At the PBEsol+D3(BJ) level, LiZnSb in F-43m shows a hole eff. mass (directional harmonic avg.) of 0.124 m₀.
At the WC level, Ag2Ti3TeP6O24 in R3 shows a hole eff. mass (directional harmonic avg.) of 3.508 m₀.
At the r2SCAN meta-GGA level, Pb4HfZrTi2O12 in I4mm, tetragonal shows a hole eff. mass (directional harmonic avg.) of 0.552 m₀, a highest Γ-point phonon frequency of the simulation cell of 833.6 cm-1 and a Pb2ZrTiO6–Pb2HfTiO6 mixing energy (P4mm endmembers as reference) of 0.190 meV/atom.
According to DFT (PBEsol), In4Al2P3As3 in Cm has a hole eff. mass (directional harmonic avg.) of 0.129 m₀.
At the DFT (PBE) level, K6InAs3 in P21/m, monoclinic (remark: doubtful: the gap is so narrow that the bands may be inverted) shows a hole eff. mass (directional harmonic avg.) of 1.708 m₀.
At the DFT (PBE) level, SnWO5 in Pmc21, orthorhombic (remark: doubtful) shows a hole eff. mass (directional harmonic avg.) of 4.000 m₀.
According to LAK, Y2TaNbO8 in P2, monoclinic has a hole eff. mass (directional harmonic avg.) of 1.847 m₀.
At the DFT (PBEsol) level, Na3AgSb4Se7S in Cm (remark: doubtful: the gap is so narrow that the bands may be inverted) shows a hole eff. mass (directional harmonic avg.) of 0.548 m₀.